First-principles data

| Crystal | System | Method | Remark | Result |
|---|---|---|---|---|
| an isolated pair of neutral Ta and Hg atoms | lowest electronic state found, spin-unrestricted | scalar-relativistic ωB97M-V | unlike r2SCAN's | 2M_S at R = 0.8 Å 3; 2M_S at R = 2 Å 3; 2M_S at R = 2.2 Å 3; 2M_S at R = 2.4 Å 3; 2M_S at R = 2.6 Å 3 |
| Tc–Re pair (neutral atoms, isolated) | spin treatment: unrestricted, state: lowest found | scalar-relativistic LDA | unlike r2SCAN's | 2M_S at R = 0.6 Å 2 |